Mg2CuV2O8 (magnesium copper vanadium oxide) [No. 14] by PBE+U -> average volume per atom 11.6 Å³ per atom